Simulation summary

Nb2TaMo in No. 225 / HSEsol / volume 16.7 Å³/atom
ScRhGaAl4 in No. 123 / PET-OMat-S (machine-learned potential) / energy of formation -0.63 eV/atom
La2Cu2AlInGa4 in No. 25, +1.5% equibiaxial strain in (100) / mBEEF (remark: doubtful: the cell isn't fully relaxed) / volume 20.1 Å³/atom
AuAlS2 in No. 84 / PET-OMat-S (machine-learned potential) / energy of formation -0.72 eV/atom
Ca4As2ClI in No. 166 / PET-OMat-S+D3(BJ) (machine-learned potential) / bulk modulus 35 GPa
TaWMo2C4 in No. 156 / r2SCAN / volume 10.7 Å³/atom
TiP-type HfAs in No. 194 / rVV10 / computed band gap 0.00 eV
Ba5SrLa2Zn8 in No. 139 / WC (remark: doubtful) / density of states within about 0.4 eV of the Fermi level 0.787 states/eV per atom
Sc5Co4Ga in No. 123, +0.8% uniaxial strain parallel to [100] / SevenNet-l3i5 (machine-learned potential) / volume 16.1 Å³/atom
Nb3VSe10 in No. 6 / PBEsol / volume 25.5 Å³/atom
Rh4Au2Ni5 in P-1, on the lattice of Co2Rh4Ni5 / PBEsol / density of states within about 0.4 eV of the Fermi level 1.552 states/eV per atom / spin polarisation near the Fermi level -3.28 % / largest spin moment on one atom 0.103 μB
CaNiO2 in No. 123 / r2SCAN (remark: doubtful) / mean Fermi velocity 2.431 10⁵ m/s / largest spin moment on one atom 0.514 μB